DFT results

PBEsol gives monoclinic Ta2ScYO8 (Cm) a mean bond length between the Y site and its 7 nearest neighbours of 2.349 Å.